Calculated properties

compound, case, theory, remark, result
reaction MoH2(Cp)* → MoH2* + (Cp)* on Si-terminated Mo5Si3(110), -, RPBE//rev-vdW-DF2, this method puts whole depositions too far uphill, reaction energy (each species adsorbed separately) 2.30 eV
HI(a) → H(a) + I(a) on the Ru(0001) surface predosed with chlorine to a coverage of 6.9 atoms/nm², 1.02 nm² cell, RPBE//rev-vdW-DF2, not checked against measurements, reaction energy (each species adsorbed separately) -1.07 eV
Re(0001) with 3.8×10¹⁴ cm⁻² O adsorbed on the terrace, "etch step *ReO2 + *O → ReO3(g) (the Re is an adatom, and takes O from the terrace), 1.05 nm² cell", RPBE//r2SCAN+rVV10, not checked against measurements; the open-shell product is less sure, reaction energy (to the separated products) 3.52 eV; desorption energy of the gaseous product 3.08 eV; desorption energy of the gaseous product (from its lowest adsorbed form found) 3.08 eV
dissociation of adsorbed CH3C(CH3)NH into CH3C(CH3)N* and H* on Al-terminated NiAl(100), -, r2SCAN+rVV10//rev-vdW-DF2, not checked against measurements, reaction energy (each species adsorbed separately) -0.09 eV